DFT results

Calculations on the reaction Ge-Se + NH3 → Ge-NH2 + H-Se of one molecule with one Ge-Se bond in GeSe2 (amorphous) (for one representative 2.35 Å Ge–Se bond, attacked Ge coordinated by 4 Se, leaving Se by 2 Ge, Ge–Se–Ge angle 107°) with PBE0-D3(BJ) on r2SCAN+rVV10 geometries (remark: not checked against measurements; a learned potential made the glass) yield a pre-reactive complex energy relative to the separated reactants (free molecule and empty glass) of -0.16 eV.
Calculations on the reaction Ge-Se + H2 → Ge-H + H-Se of one molecule with one Ge-Se bond in GeSe (amorphous) (for one representative 2.52 Å Ge–Se bond, attacked Ge coordinated by 3 Se, leaving Se by 2 Ge, Ge–Se–Ge angle 109°) with r2SCAN+rVV10 (remark: not checked against measurements; a learned potential made the glass; includes a lasting rearrangement of the glass) yield a pre-reactive complex energy relative to the separated reactants (free molecule and empty glass) of 0.23 eV.
Calculations on the reaction Si-N + HCl → Si-Cl + H-N of one molecule with one Si-N bond in Si4O5N2 (amorphous) (one 1.75 Å Si-N bond singled out for a low TS, attacked Si center bearing 2 O and 2 N, outgoing N attached to 3 Si with its other bonds 115° and 129° from the one that breaks) with r2SCAN on r2SCAN+rVV10 geometries (remark: not checked against measurements; a learned potential made the glass) yield a pre-reactive complex energy relative to the separated reactants (free molecule and empty glass) of -0.20 eV.
With rev-vdW-DF2 on r2SCAN+rVV10 geometries, we obtain for the reaction Sr-O + H2 → Sr-H + H-O of one molecule with one Sr-O bond in SrTiO3 (amorphous) (single typical site, bond length 2.59 Å, first shell of target Sr: 7 O, of leaving O: 1 Ti and 3 Sr, angles to the bond at O: 89°, 97°, 110°) (remark: not checked against measurements; a learned potential made the glass; other bonds change too; the search is unsure in glasses with a metal) a pre-reactive complex energy relative to the separated reactants (free molecule and empty glass) of 0.56 eV.
With rev-vdW-DF2 on r2SCAN+rVV10 geometries, we obtain for the reaction Zr-O + NH3 → Zr-NH2 + H-O of one molecule with one Zr-O bond in amorphous Zr2Al2O7 (at one 2.02 Å bond picked as typical, with the attacked Zr bonded to 7 O, and the leaving O to 1 Al and 2 Zr at angles of 106° and 121° to the bond) (remark: not checked against measurements; a learned potential made the glass; other bonds change too; the search is unsure in glasses with a metal; includes a lasting rearrangement of the glass) a pre-reactive complex energy relative to the separated reactants (free molecule and empty glass) of 3.01 eV.